Computed values

Q: What does r2SCAN+U give for YCrTeO₆ (P3̄1c, no. 163)?
A: The calculated direct gap Eg^dir is 3.35 eV.

Q: What does r2SCAN+rVV10 give for Ca₂CrReO₆ (R3̄, no. 148)?
A: The calculated density is 6.18 g cm⁻³, the cohesive energy Ec is 5.96 eV atom⁻¹ and the density of states at the Fermi energy is 0.346 per eV per atom.